Simulation summary

- Ge on W's site in amorphous W39Si23N38, mean over sites: PBEsol on r²SCAN geometries (remark: not checked against measurements; a learned potential made the glass; other atoms move most in some hops; some hops don't start from their lowest state; some hops end in hardly any well; some hops differ from the host atom's; sites were chosen for an easy hop of the host's atom) vacancy-hop activation energy relative to W self-diffusion (migration barrier difference minus binding energy) -1.19 eV